Computed values

With DFT (r2SCAN), we obtain for cubic VAu7 [#225] an interband ε2 (0.5 eV) of 131, an interband ε2 (0.75 eV) of 51, an interband ε2 (1 eV) of 34, an interband ε2 (1.25 eV) of 65, an interband ε2 (1.5 eV) of 36 and an interband ε2 (2 eV) of 11. With DFT (r2SCAN), we obtain for CaAg2ZnGa [Imm2] an interband ε2 (3 eV) of 4.8 and an interband ε2 (5 eV) of 4.4. With DFT (r2SCAN), we obtain for Sc2GaSi2 [P4/mbm] an interband ε2 (3 eV) of 21 and an interband ε2 (5 eV) of 10. With DFT (r2SCAN), we obtain for hexagonal LuRhSn [#189] an interband ε2 (0.5 eV) of 48, an interband ε2 (0.75 eV) of 26, an interband ε2 (1 eV) of 15, an interband ε2 (1.25 eV) of 16, an interband ε2 (1.5 eV) of 17 and an interband ε2 (2 eV) of 12. With DFT (r2SCAN), we obtain for rhombohedral La6CoIr2Pd [#146] an interband ε2 (3 eV) of 14 and an interband ε2 (5 eV) of 6.9. Calculations on tetragonal NbRh4In3 [#139] with DFT (r2SCAN) yield an interband ε2 (3 eV) of 22 and an interband ε2 (5 eV) of 7.8. Calculations on monoclinic YMg11Rh [#12] with DFT (r2SCAN) yield an interband ε2 (3 eV) of 9.3 and an interband ε2 (5 eV) of 2.3. With r2SCAN+rVV10, we obtain for Sr3Rh [Cmcm] an interband ε2 (3 eV) of 6.3 and an interband ε2 (5 eV) of 1.9.